Simulation summary

crystal, space group, case, theory, remark, defect formation energy [eV]
Al2 N1 P1, Pmn21, "V_N×, 32-atom supercell, referenced to the pure elements", DFT-HSE06, doubtful: it includes the strain energy of another functional's geometry, 4.20
Ca1 Cu2 P2, P4/nmm, "Ca_Cu× (5-fold site), 30-atom supercell, referenced to the pure elements", PET-OMat-S (machine-learned potential), "doubtful: the cell, or its vacuum, may be too small for this result", 1.05
ordered Cd0.75Zn0.25Se0.75Te0.25, R3m, "Se_Te×, 32-atom supercell, referenced to the pure elements", PBEsol+D3(BJ), doubtful: it includes the strain energy of another functional's geometry, -0.28
Hf1 Pt1 S6 Sn1, P3m1, "Hf_Sn×, 36-atom supercell, referenced to the pure elements", r²SCAN+D3(BJ), -, -3.30